Calculated properties

Compound; Space group; Case; Theory; Calculated highest occupied to lowest unoccupied eigenvalue gap [eV]
SnGe3S2Te2; Pm; Sb substituting for Ge (next to 1 S), 1 in 12; DFT-HSE06; 0.000